compound	space group	functional	heat of formation [eV/atom]
CoNiSi₄ (cobalt nickel silicide)	P4/mmm, tetragonal	PET-OMat-S (machine-learned potential)	-0.4